DFT results

## hafnium(IV) oxide (HfO$_2$) (Pmn2$_1$, #31)
HSE06 hybrid DFT results
remark: doubtful: it includes the strain energy of another functional's geometry
energy of formation: -3.71 eV per atom
experiment: HfO2 (monoclinic, P21/c): formation enthalpy -1113 kJ/mol (298 K)

## Sc$_2$N (P6$_3$mc, #186)
HSE06 hybrid DFT results
energy of formation: -1.36 eV per atom

## calcium indium oxide (CaIn$_2$O$_4$) (Cmcm, #63)
HSE06 hybrid DFT results
energy of formation: -2.02 eV per atom

## CaIrRuSn$_2$ (I-4m2, #119)
HSE06 hybrid DFT results
energy of formation: -0.39 eV per atom

## Ca$_2$InCuP$_2$ (P-6m2, #187)
DFT (PBEsol) results
energy of formation: -0.53 eV per atom

## W$_2$TaSi$_6$ (Fmmm, #69)
DFT (PBEsol) results
energy of formation: -0.47 eV per atom

## Pb$_2$HgSn$_3$S$_6$ (C2/m, #12)
HSE06 hybrid DFT results
energy of formation: -0.39 eV per atom

## LaZnN (P4$_2$/mmc, #131)
rSCAN results
remark: doubtful: it includes the strain energy of another functional's geometry
energy of formation: -0.67 eV per atom

## Ga2AlBN4 (P-42m)
r2SCAN meta-GGA results
energy of formation: -0.84 eV per atom

## Al$_2$Ga$_2$Sb$_3$As (P3m1, #156)
HSE06 hybrid DFT results
remark: doubtful: it includes the strain energy of another functional's geometry
energy of formation: -0.32 eV per atom

## BaGaTaO$_5$ (C2/c, #15)
r2SCAN meta-GGA results
energy of formation: -2.91 eV per atom

## Ca2Li2SeTeF2 (P4mm)
DFT-LDA results
energy of formation: -2.46 eV per atom

## Mg$_4$SnC$_2$Sb (P-6m2, #187)
DFT (PBEsol) results
energy of formation: 0.33 eV per atom

## CuAl2-type dichromium boride
RPA@r²SCAN results
energy of formation: -0.37 eV per atom

## ordered CaS$_{0.25}$Se$_{0.75}$ (P4/mmm, #123)
DFT-LDA results
energy of formation: -2.15 eV per atom

## Na$_2$TiSe$_3$ (Imm2, #44)
r2SCAN meta-GGA results
energy of formation: -1.24 eV per atom

## Au$_7$Cu (Fmmm, #69)
HSE06 hybrid DFT results
energy of formation: -0.02 eV per atom

## CaCdSi (P63/mmc)
r2SCAN meta-GGA results
energy of formation: -0.40 eV per atom

## Lu$_4$Ir$_2$AgAuC$_2$ (I4/mmm, #139)
HSE06 hybrid DFT results
remark: doubtful: it includes the strain energy of another functional's geometry
energy of formation: -0.70 eV per atom

## LiBeP (R-3m)
PET-OMAD-S+D3(BJ) (machine-learned potential) results
energy of formation: -0.56 eV per atom

## MgCdGa$_4$O$_8$ (F-43m, #216)
DFT-LDA results
remark: doubtful: it includes the strain energy of another functional's geometry
energy of formation: -2.12 eV per atom

## CaMg$_6$Y (P4/mmm, #123)
DFT-LDA results
energy of formation: -0.06 eV per atom

## CuCNSe (P6$_3$mc, #186)
r2SCAN meta-GGA results
energy of formation: 0.21 eV per atom

## GaAl5N5As (R3)
PET-OMAD-S (machine-learned potential) results
energy of formation: -0.96 eV per atom